First-principles data

fct CoPt, (101)-oriented surface, thickness t = 10.9 Å by PET-OMat-S (machine-learned potential) → surface energy 1.71 J/m²
Sc5InN6 (space group C2/m) by DFT-LDA (remark: doubtful: it includes the strain energy of another functional's geometry) → formation energy from the elements -1.97 eV/atom
BC8 Si, (110)-oriented surface, 4.7 Å slab, dangling bonds saturated with H by GGA-PBEsol → ionization energy 5.03 eV
CrNbO₄ (space group I4̄m2), N_O (next to 1 Cr and 2 Nb), x_N = 25% by r2SCAN meta-GGA → lattice parameter c 9.691 Å, average distance from the dopant site to its 3 nearest neighbors 1.955 Å, relative variation of the volume per atom 0.709 %
ScInN2 (space group R-3m), (11-20) surface, 4.9 Å film by r2SCAN meta-GGA (remark: doubtful: it includes the strain energy of another functional's geometry) → surface energy 2.54 J/m²
Al₈S₃SeTe₄, Se_Te⁰ (site 1 of 2) in a sheet, 32-atom simulation cell by HSE06@PBE → computed widest band gap in the vicinity of the Fermi level 2.080 eV, computed energy gap between occupied and unoccupied states 2.080 eV
SnSSe (space group P63mc) by PET-MAD-S 1.6+D3(BJ) (machine-learned potential) → mean atomic volume 24.4 Å³/atom
CoF₄Na (space group Cmmm), O_F (next to 1 Co), x_O = 25% by GGA-PBEsol → total spin magnetic moment of the cell 3 μB, largest atomic spin magnetic moment 1.773 μB
CGe₂Si₄Sn (space group P3m1) by r2SCAN meta-GGA → computed electronic band gap 0.00 eV
AlB2N3 (space group I-4m2), (100) surface, 5.4 Å film by GGA-PBEsol → computed lowest direct bandgap 2.821 eV
Al₅As₃PSb (space group P1), Vac_Al⁰ (next to 1 As, 2 P and 1 Sb), 30-atom supercell, referenced to the pure elements by r2SCAN+D4 (remark: doubtful: it includes the strain energy of another functional's geometry) → E_f 4.24 eV
Bi₂S₃Sb₂Te₃ (space group Cm) by r2SCAN+rVV10 (remark: doubtful: the gap is so narrow that the bands may be crossed or inverted) → computed electronic band gap 0.14 eV
Al₄As₃Sb (space group P4̄3m) by GGA-PBE (remark: doubtful) → static εr 12.5
In₉La₂Mg (space group P3̄m1), Laᵢ⁰, 36-atom supercell, referenced to the pure elements by r2SCAN+D3(BJ)-ATM (remark: doubtful: it includes the strain energy of another functional's geometry) → E_f -2.10 eV
AlAuLaMg (space group F4̄3m), (110)-oriented surface, thickness t = 12.7 Å by optB88-vdW → computed electronic band gap 0.00 eV
Si₃Sn (space group P3m1) by GGA-PBE → highest Γ-point phonon frequency of the simulation cell 449.1 cm-1, ΔE_mix vs. P63/mmc Si and P63/mmc Sn 142.8 meV atom⁻¹
In₂SSe (space group P3̄m1), Vac_Se⁰, 32-atom simulation cell by PBEsol+D3(BJ) → computed widest band gap in the vicinity of the Fermi level 0.482 eV, computed energy gap between occupied and unoccupied states 0.482 eV
WMoS2Se2 (space group P-6m2), neutral S vacancy, 24-atom cell, from the pure elements by optB88-vdW (remark: doubtful: it includes the strain energy of another functional's geometry) → E_f 3.49 eV
δ′-NNb, Vac_N⁰, N-rich limit, 36-atom supercell by WC (remark: doubtful: it includes the strain energy of another functional's geometry) → E_f 3.50 eV
Br₂ClCsGe (space group Cm), (010)-oriented surface, thickness t = 16.0 Å by BLYP → conduction band minimum below the vacuum level 3.10 eV
TiSn2SiO8 (space group P3m1) by MACE-MPA-0 (machine-learned potential) (remark: doubtful: the cell and its end members may not have kept one structure) → formation energy referenced to the P3m1 phases of TiSi₃O₈ and TiSn₃O₈ 8.757 meV atom⁻¹
InGaAl2N4 (space group P3m1) by GGA-PBE → formation energy from the elements -0.70 eV/atom
C15 Laves phase BaPd2 (space group Fd-3m), Au substituting for Pd, 1 in 16 by LAK (remark: doubtful) → electronic density of states near the Fermi level (within about 0.4 eV) 0.282 states/eV per atom
Ge₇KNa (space group P3m1), (112̄0)-oriented surface, thickness t = 6.3 Å by GGA-PBE → surface energy 0.28 J/m²
MgZnTe2 (space group R3m), (11-20) surface, 8.8 Å film by HSE06@PBE → computed lowest direct bandgap 2.905 eV
NbSe₂ (space group P6₃/mmc), nanosheet, thickness of 4 layers by PBE+D3(BJ) → cleaving energy 0.58 J/m²
BiSb₃Se₃Te₃ (space group Pm), nanosheet, 1-layer by HSE06@PBE → computed lowest direct bandgap 1.313 eV
B2 CsI, Iᵢ⁰, 32-atom simulation cell by GGA-PBE (remark: doubtful) → total spin magnetic moment of the cell 1 μB
Se₄Tl₃V (space group I4̄3m), As_Se, 1 out of 16 by GGA-PBEsol → substitutional energy 2.05 eV
AlO₄P (space group I4̄), Si_Al, 1 out of 5 by BLYP → computed widest band gap in the vicinity of the Fermi level 5.695 eV, computed energy gap between occupied and unoccupied states 0.000 eV; vs experiment: undoped AlO4P (phase not stated): optical gap 8.1 eV
As₃Mg₂PSi₂ (space group C2) by GGA-PBEsol → mh* (harmonic average over directions) 0.249 m_e, Voigt–Reuss–Hill shear modulus 28.13 GPa, modulus of elasticity (Hill average) 73.78 GPa, highest Γ-point phonon frequency of the simulation cell 452.5 cm-1, formation energy referenced to the I4̄2d phases of MgSiP₂ and MgSiAs₂ 1.942 meV atom⁻¹, ν_VRH 0.312
MgO₃Zn₂ (space group Imm2), (010)-oriented surface, thickness t = 9.8 Å by rigid-ion Morse (force field) → surface energy 1.28 J/m²